First-principles data

Within r2SCAN on r2SCAN+rVV10 geometries, a surface Ir atom (bonded to H and 9 Ir; 1.2 Å below the adsorbate-free surface's top heavy atom) beside intact adsorbed SiMe3(NMe2) on Ir(111) with a quarter monolayer of O adsorbed at fcc hollows in a (2×2) pattern (surface coverage 0.98 nm⁻²) (remark: at best metastable, as a reacted form is lower) is found to have a ground-state q_Bader(Ir) of -0.04 e and a Q_Bader of Ir (final state, incl. core-hole charge) of -0.20 e.